Computed values

compound & symmetry & system & theory & remark & result \\
\hline
CHCOH adsorbed on the Al/Ru termination of RuAl(110) & - & - & detailed balance with unit sticking on optB88-vdW//rev-vdW-DF2 & the same calculation in rev-vdW-DF2 missed its lab check on binding energies & log10 of the rate constant for desorption in s⁻¹ at 200 °C -16.2; log10 of the rate constant for desorption in s⁻¹ at 300 °C -10.2; log10 of the rate constant for desorption in s⁻¹ at 400 °C -6.1 \\
Cl at the Σ9 (114)[1-10] symmetric tilt grain boundary in bcc W & - & interstitial, 1.17 solute atoms per nm² & LAK + Landauer transport & the same calculation in r2SCAN missed its lab check on pure metals' clean boundaries; may not be converged & solute contribution to the specific grain boundary resistance 0.18 fΩ m²; resistance-area product 1.72 fΩ m²; mean reflection coefficient for electrons 56.9 %; ballistic Landauer conductance per unit area 0.3303 ×10¹⁵ S/m² \\
NbN (niobium nitride) & Fm-3m, #225 & relaxed (110)[1-10] shear, constant hydrostatic P = 4 GPa, stress and strain measured from the pressurized state & r2SCAN meta-GGA & in r2SCAN the structure is unstable, or nearly so, even before it's strained & volumetric strain at a shear strain of 1.4% 0.0 %; volumetric strain at a shear strain of 3.5% 0.2 %; volumetric strain at a shear strain of 7% 0.8 %; volumetric strain at a shear strain of 10.5% 1.7 %; volumetric strain at a shear strain of 14% 3.0 %; volumetric strain at a shear strain of 17.5% 4.4 % \\
gaseous RhCp(chd) & - & name: (1,3-cyclohexadiene)(cyclopentadienyl)rhodium & binary-encounter-Bethe (BEB) theory on G0W0 levels//ωB97X-D3(BJ) & not checked against measurements & maximum total EI cross section 36.0 Å²; electron energy at the peak of the ionisation cross section 71 eV \\
gas-phase dissociative electron attachment e⁻ + MgCp(NHtBu) → MgCp + NHtBu⁻ & - & - & r2SCAN-D4//ωB97X-D3(BJ) & not checked against measurements & thermochemical threshold E_th(0 K) 2.43 eV \\
amorphous Ga-Zn oxide (Ga:Zn = 5:1) & - & O atom (bonded to 3 Ga and 1 Zn; 3.99 Å from the defect) at an O vacancy holding one H (charge +1; as H on metal; the missing O was bonded to 3 Ga; nearest metals Ga at 1.7 Å, Ga at 2.7 Å, Ga at 2.8 Å, Ga at 3.1 Å and Ga at 3.4 Å) & r2SCAN meta-GGA & such values missed their lab check; a learned potential made the glass & ¹⁷O C_Q -2.66 MHz; quadrupolar asymmetry parameter η_Q 0.51 \\
Si0.5Ge0.5(100)(2×1) surface with one hydrogen atom bonded to each end of every dimer & - & surface Si atom (bonded to 2 Si and Ge, and to Al of the adsorbate; 0.1 Å below the adsorbate-free surface's top heavy atom) beside the adsorbed product of the step Si-H* + AlCl3 → Si-AlCl2* + HCl, surface coverage 0.82 nm⁻² & r2SCAN on r2SCAN+rVV10 geometries & one random arrangement of the alloy; the product may have lower forms & Si Bader charge (ground state) -0.53 e; final-state Bader charge of Si, including the core-hole charge -1.43 e \\
amorphous Y2O3 & - & one Ar atom, at one cell's lowest site, centred 1.04 Å from the nearest atom of the undisturbed glass, closest contact Ar to O 2.84 Å & PBE0-D3(BJ) on r2SCAN+rVV10 geometries & not checked against measurements; a learned potential made the glass; bonds of the glass change & E_sol (vs. free gas, < 0 if bound) 0.77 eV \\
H2 on Al/Ir-terminated IrAl(110) in the presence of preadsorbed N(CH3)2 (2.9 × 10¹⁴ cm⁻²) & - & A = 1.02 nm² & optB88-vdW//rev-vdW-DF2 & the same calculation in rev-vdW-DF2 missed its lab check on clean surfaces & adsorption energy, with more negative values meaning stronger binding -0.10 eV \\
excess Ag atom in non-crystalline ZrSiO4 & - & charge +1, Fermi level at the gap centre, ⟨lowest-energy site⟩ averaged over the simulation cells & DD-PBE0 on r2SCAN geometries & not checked against measurements; a learned potential made the glass & solution energy referenced to the isolated Ag atom -2.20 eV \\
missing As atom near the Al2O3/In0.5Ga0.5As(001) interface, As-terminated on the In0.5Ga0.5As side & - & interface 1 (Al2O3 on the upper As-terminated (001) face of In0.5Ga0.5As), 9.7 Å into In0.5Ga0.5As, bonded to 2 Ga + 2 In & HSE06 hybrid DFT & one site in one model; one charge is only metastable; the defect moves or rebonds away from this site; not converged with the cell's size; this method missed its lab check & ε(-1/-3) − E_VBM, In0.5Ga0.5As 1.00 eV; (-1/-3) charge transition level below the CBM of In0.5Ga0.5As -0.48 eV; (-1/-3) charge transition level above the a-Al2O3 VBM 5.06 eV; separation between the amorphous Al2O3 conduction-band edge and the -1/-3 trap level, E_C − E_t 0.38 eV; ε(-2/-3) − E_VBM, In0.5Ga0.5As 0.86 eV; (-2/-3) charge transition level below the CBM of In0.5Ga0.5As -0.34 eV \\
InGaZnO4 (IGZO) & P2/m, #10 & tungsten dopant on a gallium site, Ga and Zn ordered in rows, charge +2, spin 1/2, about Cs symmetry, nucleus: Ga with 4 O at 1.87 to 1.92 Å, 3.26 Å from the atom with the most spin & HSE06 hybrid DFT & sensitive to the k-mesh; the isotropic part lacks core polarization & gallium-69 hyperfine parameter along the principal axis of weakest coupling 169 MHz; intermediate-magnitude principal value of the ⁶⁹Ga hyperfine tensor 169 MHz; largest-magnitude principal value of the ⁶⁹Ga hyperfine tensor 182 MHz \\
ordered Hf0.5Zr0.5O2 & Pc, #7 & gold dopant on a hafnium site, polar orthorhombic phase, Hf and Zr in alternate (001) planes, charge 0, spin 1/2, about C1 symmetry, nucleus: O with 2 Hf at 2.04 to 2.12 Å and 1 Zr at 2.16 Å, 2.52 Å from the atom with the most spin & PBEsol on HSE06 geometries & - & a_iso(¹⁷O) -8.07 MHz; anisotropic part b of the ¹⁷O hyperfine interaction (A∥ = a_iso + 2b) -10.7 MHz; C_Q(¹⁷O) 1.10 MHz; Voronoi spin population of the atom 0.069 electrons \\
bare Ta(110) surface & - & surface Ta atom (bonded to 10 Ta, and to 2 Cl of the adsorbate; 0.1 Å above the adsorbate-free surface's top heavy atom; one of 2 alike) beside reacted TaCl5 (split into Cl3Ta (on Ta) and 2 × Cl (on Ta)), surface coverage 0.81 nm⁻² & r2SCAN on r2SCAN+rVV10 geometries & other products may be lower & Ta Bader charge (ground state) 0.12 e; final-state Bader charge of Ta, including the core-hole charge -0.54 e; initial-state ΔBE(Ta 4f7/2) range across like atoms (max − min) 0.14 eV \\
initially clean TiO2-terminated tetragonal SrTiO3(001) slab with 5.0 HBr per square nanometre adsorbed & - & removal of one surface atom as TiBr4(g), cell area 1.21 nm² & r2SCAN+rVV10 & not checked against measurements; a rebuilt layer, which a real surface needn't reach; an upper bound & E_rem, lowest value among the sites found, any ligands sourced from the surface 5.70 eV \\
4H-SiC(000-1) slab whose top C atoms each carry one H, after adsorbing 12.2 O per nm² & - & reaction 1/2 O2(g) → O(surface), cell area 0.98 nm² & r2SCAN+rVV10 & this method missed its lab check on metals; a rebuilt layer, which a real surface needn't reach; on the hexagonally stacked one of this polytype's two terraces & average reaction energy from zero to this coverage -3.25 eV; average reaction energy from 6.1 per nm² to this coverage -4.11 eV \\
amorphous In-Ga oxide (In:Ga = 1:5) & - & O atom (bonded to 3 Ga at 1.86 to 2.13 Å), defect-free, quenched sample 3 & r2SCAN meta-GGA & such values missed their lab check; a learned potential made the glass & ¹⁷O C_Q 5.72 MHz; quadrupolar asymmetry parameter η_Q 0.27 \\
an In vacancy near the interface of Al2O3 on In-terminated InP(001) & - & 6.5 Å into the InP from interface 1, the upper cation-terminated (001) face of InP against Al2O3, at a site bonded to 4 P & HSE06 hybrid DFT & one site in one model; the defect moves or rebonds away from this site; this method missed its lab check & effective electron correlation energy, U_eff, of the defect in charge state -1 -0.38 eV; effective electron correlation energy, U_eff, of the defect in charge state -2 0.05 eV \\
amorphous Ga-Zn oxide (Ga:Zn = 1:1) & - & Ga atom (neighbours O at 1.81, 1.88, 1.90 and 2.25 Å; H at 1.66 Å; nearest metal Zn at 2.75 Å; 1.66 Å from the defect) at an O vacancy holding one H (charge -1; as H on metal; the missing O was bonded to 2 Ga and 1 Zn; nearest metals Zn at 1.7 Å, Ga at 1.9 Å, Zn at 2.5 Å, Zn at 3.0 Å and Ga at 3.1 Å) & r2SCAN ΔSCF & not checked against measurements; a learned potential made the glass; metals trap two of the electrons; includes a lasting rearrangement of the glass; without the cell's charged background, about 0.2 eV higher per unit of positive charge & Ga 2p BE shift vs. mean Ga BE of the defect-free film -0.10 eV \\
conversion of adsorbed Al(C2H5)2 and adsorbed NiCl2 into adsorbed Al(C2H5)2Cl and adsorbed NiCl on Al-terminated Ni2Al3(10-11) & - & - & optB88-vdW//rev-vdW-DF2 & this method puts whole depositions too far uphill & reaction energy for separately adsorbed reactants and products -0.20 eV \\
the aqueous cleavage of the Si-O bond of Si(OH)3-OSi(NH2)3 (a cluster model of silicon oxynitride) by water (helped by H3PO4) & - & 3 further explicit waters, etchant at 1 mol/L, associative path & LC-ωPBE-D3(BJ)/SMD//B3LYP-D4 & this method missed its lab check & Gibbs energy of activation at 25 °C taken as the largest increase from the reactants or any preceding minimum 81.2 kJ mol⁻¹; log10 of the pseudo-first-order Eyring rate constant per bond in s⁻¹ at 25 °C and 1 mol/L etchant -1.4 \\
Zn/1T-SnS2 monolayer (single adatom) & - & - & transition-state theory on r2SCAN+rVV10 & this method missed its lab check on barriers; may depend on the cell and k-mesh & surface-diffusion hop rate per path, lowest-barrier direction, 25 °C 7.3e-06 s⁻¹; surface-diffusion hop rate per path, lowest-barrier direction, 100 °C 0.029 s⁻¹; surface-diffusion hop rate per path, lowest-barrier direction, 250 °C 370 s⁻¹; surface-diffusion hop rate per path, lowest-barrier direction, 400 °C 69000 s⁻¹ \\
zircon (ZrSiO4) & - & pair made of a nitrogen dopant on an oxygen site and a phosphorus dopant on a silicon site, charge -1, spin 1/2, about C1 symmetry, nucleus: P with 3 O at 1.55 to 1.57 Å and 1 N at 1.56 Å, part of the defect, 3.68 Å from the atom with the most spin & r2SCAN on HSE06 geometries & this charge is never the stable one; the isotropic part lacks core polarization & isotropic component of the phosphorus-31 hyperfine tensor 4.24 MHz; dipolar ³¹P hyperfine coupling T (A∥ = A_iso + 2T) 2.54 MHz \\
reactant complex of the gas-phase reaction Ru(C2H5)Cp(CO)2 + Si(OH)3(Si(OH)3) → Ru(Si(OH)3)Cp(CO)2 + Si(OH)3(CH2CH3) & - & singlet; second reactant: a molecular model of an oxygen vacancy, which is an Si-Si bond; surface modeled: silica & r2SCAN-D4//ωB97X-D3(BJ) & not checked against measurements & H − H(separated reactants) at 298 K -26.8 kJ mol⁻¹ \\